DFT results

Within r2SCAN + Landauer transport, the bcc W(001)/O/bcc W(001) junction with 14.9 O atoms per nm² (stack order bottom → top, close-packed rows ∥) (remark: this method missed its lab check on sharp joins of pure metals; an idealized interface; it has moments that may be an artifact) is found to have an area-specific resistance of 3.94 fΩ m², a mean electron reflection probability of 77.7 % and a specific Landauer conductance (per unit area) of 0.1974 ×10¹⁵ S/m².

the fcc Ir(111) / 12.1 Si atoms per nm² / fcc Ir(111) junction (listed from the bottom up, close-packed rows parallel, the two leads twinned) was studied in r2SCAN + Landauer transport (remark: this method missed its lab check on sharp joins of pure metals; an idealized interface), where its area-specific resistance equals 0.990 fΩ m², its mean electron reflection probability equals 65.2 % and its specific Landauer conductance (per unit area) equals 0.6591 ×10¹⁵ S/m².